Simulation summary

Formula  System  Method  Remark  Result
slab model of the monoclinic Hf₀.₅Zr₀.₅O₂ (001) surface (P21/c, free-standing, 6 cation layers)  Hf and Zr alternating plane by plane, 1 surface O swapped one-for-one for NH on each side of a cell of area 27 Å²  r2SCAN+rVV10  not checked against measurements; sensitive to the arrangement of H  average cation–NH bond length for NH coordinated to 2 cations on the lower-vacuum-level face 2.12 Å; average Bader charge of NH bonded to 2 cations on the surface with the lower vacuum level -1.17 e; average bond length d_avg of O coordinated to 2 metal atoms at the surface with lower E_vac 2.02 Å; mean Bader partial charge of O with cation coordination number 2 at the lower-vacuum-level termination -1.29 e; average bond length d_avg of O coordinated to 3 metal atoms at the surface with lower E_vac 2.05 Å; mean Bader partial charge of O with cation coordination number 3 at the lower-vacuum-level termination -1.29 e
freestanding (010)-oriented HfO₂ thin film 6 cation layers thick, cut from the ferroelectric orthorhombic Pca2_1 phase  bulk P along [001], NH-substituted surfaces (1 O replaced per 26 Å² on each)  r2SCAN+rVV10  not checked against measurements  mean metal–ligand bond length of surface NH species attached to 2 metal centres 2.14 Å; mean Bader charge of surface μ_2-NH -1.17 e; mean d(M–O_2c) at the surface 2.03 Å; Bader partial charge averaged over surface oxygen atoms bridging 2 cations -1.29 e; mean d(M–O_3c) at the surface 2.09 Å; Bader partial charge averaged over surface oxygen atoms bridging 3 cations -1.32 e
substrate-free ZrO₂ film 6 cation layers thick, cut parallel to the (001) plane of the tetragonal P42/nmc crystal  indexed with a = 3.6 Å, b = 3.6 Å, c = 5.2 Å, 1 × (O → NH) per 26 Å² on each surface  r2SCAN+rVV10  not checked against measurements  mean metal–ligand bond length of surface NH species attached to 2 metal centres 2.13 Å; mean Bader charge of surface μ_2-NH -1.18 e; mean d(M–O_2c) at the surface 2.01 Å; Bader partial charge averaged over surface oxygen atoms bridging 2 cations -1.27 e; mean d(M–O_4c) at the surface 2.24 Å; Bader partial charge averaged over surface oxygen atoms bridging 4 cations -1.34 e